{"compound": "amorphous SnO2 network", "system": "reaction Sn-O + H2 → Sn-H + H-O of one molecule with one Sn-O bond, at one typical bond", "method": "r2SCAN on r2SCAN+rVV10 geometries", "remark": "the same calculation in r2SCAN+rVV10 missed its lab check on reaction energies; a learned potential made the glass; the search is unsure in glasses with a metal; reducing the cations instead may be far more favourable; many such bonds gave no path; the attacked bond doesn't fully break", "energy of reaction from the separated gas molecule and glass, negative when energetically favored [eV]": 1.21}
{"compound": "reaction SiCl* → Cl* + Si* on Si-terminated NiSi2(111) precovered with 15.6 Si per nm²", "system": "slab area 1.15 × 10⁻¹⁴ cm² per cell", "method": "optB88-vdW//rev-vdW-DF2", "remark": "not checked against measurements; the surface itself rearranges", "reaction energy E_rxn, non-interacting separate adsorbates [eV]": 0.19}
{"compound": "reaction Ni(CH2CHCH)(Cp)* → Ni(Cp)* + CH2CHCH* on Ni/Si-terminated NiSi(010) (axes b < a < c)", "method": "rev-vdW-DF2", "remark": "this method puts whole depositions too far uphill; an adsorbate's ring lies on the surface, and has nearly left its metal", "reaction energy E_rxn, non-interacting separate adsorbates [eV]": -0.84}
{"compound": "pristine Nb(110) surface", "system": "reaction SiH4 → SiH3* + H* (dissociative adsorption), slab model with a 1.23 nm² lateral cell", "method": "rev-vdW-DF2//r2SCAN+rVV10", "remark": "not checked against measurements", "product energy referenced to the separated reactants [eV]": -2.41, "reaction energy relative to the separated reactants, product at the best site found [eV]": -2.63}
{"compound": "amorphous Ta3N5", "system": "reaction Ta-N + CH3OH → Ta-OCH3 + H-N of one molecule with one Ta-N bond, at one 1.91 Å bond picked for a low product, with the attacked Ta bonded to 6 N, and the leaving N to 3 Ta at angles of 95° and 112° to the bond", "method": "rev-vdW-DF2 on r2SCAN+rVV10 geometries", "remark": "the same calculation in r2SCAN+rVV10 missed its lab check on reaction energies; a learned potential made the glass; other bonds change too; the search is unsure in glasses with a metal; the molecule falls apart with no barrier; the attacked bond doesn't fully break", "energy of reaction from the separated gas molecule and glass, negative when energetically favored [eV]": -0.10}
{"compound": "bare p(2×2) reconstruction of Ge(100), dimers buckled", "system": "reaction InMe3 → InMe2* + Me* (dissociative adsorption), slab model with a 1.28 nm² lateral cell", "method": "r2SCAN+rVV10", "remark": "not checked against measurements", "product energy referenced to the separated reactants [eV]": -2.38, "reaction energy relative to the separated reactants, product at the best site found [eV]": -2.52}
{"compound": "the reaction Al(CH3CH(CH2)CH3)(CH2CHCH2)* → Al(CH3CH(CH2)CH3)* + CH2CHCH2* on Al-terminated NiAl(100)", "method": "RPBE//rev-vdW-DF2", "remark": "this method puts whole depositions too far uphill", "reaction energy E_rxn, non-interacting separate adsorbates [eV]": -0.97}
{"compound": "reaction Hf(CH3)2Cp2* + H* → Hf(CH3)Cp2* + CH4* on Si-terminated HfSi(210) (axes b < c < a)", "method": "r2SCAN+rVV10//rev-vdW-DF2", "remark": "this method puts whole depositions too far uphill", "reaction energy E_rxn, non-interacting separate adsorbates [eV]": -0.87}
{"compound": "Si40O40N18C10H14 model of amorphous SiOCN with 11 at.% hydrogen", "system": "reaction Si-C + CH3OH → Si-OCH3 + H-C of one molecule with one Si-C bond, minimum encountered when sampling such bonds", "method": "r2SCAN on r2SCAN+rVV10 geometries", "remark": "the same calculation in r2SCAN+rVV10 missed its lab check on reaction energies; the glass is a bond-switching model", "energy of reaction from the separated gas molecule and glass, negative when energetically favored [eV]": -2.86}
{"compound": "reaction HI* → H* + I* on Ru(0001) precovered with 1.9 (EtCp) per nm²", "system": "slab area 1.59 × 10⁻¹⁴ cm² per cell", "method": "RPBE//rev-vdW-DF2", "remark": "not checked against measurements", "reaction energy E_rxn, non-interacting separate adsorbates [eV]": -1.96}
{"compound": "Si(111) whose top-layer Si atoms each carry one Br", "system": "etch step (*Si)3SiBr + Cl(g) → Si-Cl-Si, with the radical bridging the two atoms whose bond has parted (Cl• breaking the Si-Si back bond), periodic surface cell, 1.15 nm² in area", "method": "HSE06-D3(BJ)//r2SCAN+rVV10", "remark": "not checked against measurements; its electronic state is in doubt; without the halogen atom's spin-orbit coupling", "energy of reaction, separated reactants to product [eV]": 0.50}
{"compound": "amorphous SiO2 with an areal fluorine density of 4.1 atoms/nm²", "system": "etch step (*O)2SiF2 + ClF3(g) → (*O)SiF3 + *OClF2 (ClF3 breaking the Si-O back bond), reacting Si: initial d(Si-F) = 1.56, 1.58 Å, d(Si-O) = 1.60, 1.61 Å, 1.61 Å bond broken, 1.45 nm² supercell", "method": "r2SCAN+rVV10", "remark": "not checked against measurements; one patch of a glass that a learned potential made; one site of one small amorphous model; other bonds change too; the surface is metastable, as it has a lower form", "reaction energy at the most favourable site found (product relative to separated reactants) [eV]": -0.67}
{"compound": "amorphous TeO2 network", "system": "reaction Te-O + H2O → Te-OH + H-O of one molecule with one Te-O bond, one representative site, d(Te–O) = 2.13 Å, ∠Te–O–Te = 132°, attacked Te bound to 4 O, leaving O to 2 Te", "method": "r2SCAN on r2SCAN+rVV10 geometries", "remark": "the same calculation in r2SCAN+rVV10 missed its lab check on reaction energies; a learned potential made the glass; other bonds change too", "energy of reaction from the separated gas molecule and glass, negative when energetically favored [eV]": 0.14}
{"compound": "β-Si3N4(0001) with 6.0 OH and 6.0 NH per nm²", "system": "etch step (*N)2Si(OH)2 + H2O(g) → (*N)Si(OH)3 + *NH (H2O breaking the Si-N back bond; once the site has reacted with 1 H2O; the site also has a dative bond to *NH2), 1.50 nm² cell", "method": "HSE06-D3(BJ)//r2SCAN+rVV10 with a ωB97M-V cluster correction", "remark": "not checked against measurements; includes the relief of any strain from the step before; other bonds change too; the surface is metastable, as it has a lower form", "relative energy of the product (separated reactants = 0) [eV]": -1.59}
{"compound": "otherwise clean Si(001)-2×1, with its top layer of Ge", "system": "reaction PHC(CH3)3* → PH* + H* + CH2C(CH3)2(g) (β-hydride elimination; the group's β H atom goes to a surface Ge atom that is two bonds from its site) at the two atoms of one dimer (Ge-PHC(CH3)3 and Ge-H), 2.36 nm² cell", "method": "rev-vdW-DF2//r2SCAN+rVV10", "remark": "not checked against measurements", "reaction energy to the separated products [eV]": 1.45, "surface reaction energy excluding product desorption [eV]": 1.04, "energy needed to release the adsorbed product into the gas phase [eV]": 0.41}
{"compound": "decomposition of adsorbed IrO(chd) to adsorbed IrO and adsorbed 1,3-cyclohexadiene on Ir(100)", "system": "chd: 1,3-cyclohexadiene", "method": "RPBE//rev-vdW-DF2", "remark": "this method puts whole depositions too far uphill", "reaction energy E_rxn, non-interacting separate adsorbates [eV]": -1.31}
{"compound": "amorphous Zn2SiO4 network", "system": "reaction Si-O + NH3 → Si-NH2 + H-O of one molecule with one Si-O bond, for a representative 1.63 Å bond between the Si under attack (bound to 4 O) and the leaving-group O (bound to 1 Si and 2 Zn, at 124° and 129° to the bond)", "method": "rev-vdW-DF2 on r2SCAN+rVV10 geometries", "remark": "the same calculation in r2SCAN+rVV10 missed its lab check on reaction energies; a learned potential made the glass; other bonds change too; the search is unsure in glasses with a metal; the attacked bond doesn't fully break; counted from a lower form of the glass", "energy of reaction from the separated gas molecule and glass, negative when energetically favored [eV]": 1.30}
{"compound": "acac(ads) + H2O(ads) → Hacac(ads) + OH(ads) on Cu(111)", "system": "Hacac: acetylacetone (enol), acac: acetylacetonate", "method": "RPBE//rev-vdW-DF2", "remark": "not checked against measurements", "reaction energy E_rxn, non-interacting separate adsorbates [eV]": -0.10}
{"compound": "surface reaction HfH(NH)F_ads → HfH(NH)_ads + F_ads on HfN(100), Hf/N termination", "method": "rev-vdW-DF2", "remark": "this method puts whole depositions too far uphill", "reaction energy E_rxn, non-interacting separate adsorbates [eV]": 0.47}
{"compound": "otherwise clean GaAs(111)A-2x2", "system": "reaction C(CH3)3* → H* + CH2C(CH3)2(g) (β-hydride elimination; the group's β H atom goes to a surface As atom that is bonded to its site) at two bonded surface atoms (Ga-C(CH3)3 and bare As), slab model with a 1.66 nm² lateral cell", "method": "r2SCAN+rVV10", "remark": "not checked against measurements", "reaction energy to the separated products [eV]": 1.84, "surface reaction energy excluding product desorption [eV]": 1.46, "energy needed to release the adsorbed product into the gas phase [eV]": 0.38}
{"compound": "elementary step OC(O)CHC(O)O* + * → OC(O)CHCO* + O* on Pt(111)", "method": "optB88-vdW//rev-vdW-DF2", "remark": "not checked against measurements", "reaction energy E_rxn, non-interacting separate adsorbates [eV]": 0.00}
{"compound": "SiH3Cl* → SiH3* + Cl* on Si-terminated C54-TiSi2(111) with 5.9 I/nm² preadsorbed", "system": "slab area 1.36 × 10⁻¹⁴ cm² per cell", "method": "RPBE//rev-vdW-DF2", "remark": "not checked against measurements; the surface itself rearranges; the layer has a lower arrangement that the search missed", "reaction energy E_rxn, non-interacting separate adsorbates [eV]": 0.54}
{"compound": "*CH3CH2C → *CH3CHC + *H on Mo5Si3(110) (Si-terminated)", "method": "optB88-vdW//rev-vdW-DF2", "remark": "not checked against measurements", "reaction energy E_rxn, non-interacting separate adsorbates [eV]": -0.01}
{"compound": "splitting of SiBr2CH3* into CH3* and SiBr2* on the silicon-terminated (021) face of ZrSi2 (c the shortest axis, b the longest)", "method": "optB88-vdW//rev-vdW-DF2", "remark": "not checked against measurements", "reaction energy E_rxn, non-interacting separate adsorbates [eV]": -0.19}